Computed values

Task: estimate the r2SCAN result for a La_Hf center in HfB2 (hafnium boride) [P-3m1, no. 164] (1-in-18 replacement).
Answer: DOS near EF (about ±0.4 eV) 0.070 states/eV per atom

Q: What does PBE give for the Ti-Ta-Ru-Al compound Ti2TaRuAl8 [Amm2, no. 38]?
A: The DOS near EF (about ±0.4 eV) is 0.516 states/eV per atom.